DFT results

Crystal & Space group & Theory & Inverse range of the screening [Å⁻¹] \\
\hline
CsLaTe$_2$ & R-3m, rhombohedral & a fit to the RPA's screening (on r²SCAN's bands) & 1.14 \\
delafossite LuAgO$_2$ & - & a fit to the RPA's screening (on r²SCAN's bands) & 1.38 \\
TlInCl$_2$ & Fm-3m, cubic & a fit to the RPA's screening (on r²SCAN's bands) & 1.21 \\
Cs$_2$NaBAs$_2$ & Immm, orthorhombic & a fit to the RPA's screening (on r²SCAN's bands) & 1.07 \\
SrSnSiS$_4$ & Ama2, orthorhombic & a fit to the RPA's screening (on r²SCAN's bands) & 1.23 \\
KAlTe$_2$ & I4/mcm, tetragonal & a fit to the RPA's screening (on r²SCAN's bands) & 1.15 \\
CdIn2SiP4 & I-42m & a fit to the RPA's screening (on r²SCAN's bands) & 1.21 \\
Li$_3$BiTe$_3$ & R3c, rhombohedral & a fit to the RPA's screening (on r²SCAN's bands) & 1.10 \\
chalcopyrite CdSiAs2 & I-42d & a fit to the RPA's screening (on r²SCAN's bands) & 1.20 \\
SrLa4Ti4O15 & P321 & a fit to the RPA's screening (on r²SCAN's bands) & 1.45 \\
LiZnP & F-43m & a fit to the RPA's screening (on r²SCAN's bands) & 1.24 \\
BaSrNH & P3m1 & a fit to the RPA's screening (on r²SCAN's bands) & 1.22 \\
CsBiSe$_2$ & R-3m, rhombohedral & a fit to the RPA's screening (on r²SCAN's bands) & 1.15 \\
defect chalcopyrite HgGa$_2$S$_4$ & - & a fit to the RPA's screening (on r²SCAN's bands) & 1.24 \\
Ba3SbI3 & Pmmm & a fit to the RPA's screening (on r²SCAN's bands) & 1.09 \\
HfOS & P2$_1$3, cubic & a fit to the RPA's screening (on r²SCAN's bands) & 1.42 \\
Ge$_2$Se$_3$Cl$_2$ & Imm2, orthorhombic & a fit to the RPA's screening (on r²SCAN's bands) & 1.18 \\
NaH$_2$Se(SeH) & P2$_1$, monoclinic & a fit to the RPA's screening (on r²SCAN's bands) & 1.11 \\
CaPb$_2$Cl$_6$ & Immm, orthorhombic & a fit to the RPA's screening (on r²SCAN's bands) & 1.24 \\
BaBr$_2$ & P-6, hexagonal & a fit to the RPA's screening (on r²SCAN's bands) & 1.23 \\
melilite-type Na$_2$LiBe$_2$F$_7$ & - & a fit to the RPA's screening (on r²SCAN's bands) & 1.45 \\
NaInTe$_2$ & I-42d, tetragonal & a fit to the RPA's screening (on r²SCAN's bands) & 1.06 \\
LiCaSb & F-43m, cubic & a fit to the RPA's screening (on r²SCAN's bands) & 1.08 \\
Cs$_2$TeSe$_4$ & Cmcm, orthorhombic & a fit to the RPA's screening (on r²SCAN's bands) & 1.14 \\
CaICl & P2$_1$3, cubic & a fit to the RPA's screening (on r²SCAN's bands) & 1.22 \\
MgAl$_2$Te$_4$ & I-42m, tetragonal & a fit to the RPA's screening (on r²SCAN's bands) & 1.13 \\
Ba2B3S6Br & P-1 & a fit to the RPA's screening (on r²SCAN's bands) & 1.21 \\
Sr$_2$AtIF$_2$ & P4mm, tetragonal & a fit to the RPA's screening (on r²SCAN's bands) & 1.24 \\
high-temperature hexagonal BaAl$_2$O$_4$ & - & a fit to the RPA's screening (on r²SCAN's bands) & 1.35 \\
wurtzite MgTe & - & a fit to the RPA's screening (on r²SCAN's bands) & 1.09 \\
LiIn$_3$Br$_6$ & P2$_1$/c, monoclinic & a fit to the RPA's screening (on r²SCAN's bands) & 1.17 \\
wurtzite GaSb & P6$_3$mc, hexagonal & a fit to the RPA's screening (on r²SCAN's bands) & 1.17 \\